First-principles data

When palladium-site cadmium (Cd(Pd)) in C11b PdTi₂ (1 out of 9) is calculated with r²SCAN, the mean density of states in a window of roughly ±0.4 eV centred on EF is 0.712 states/eV per atom.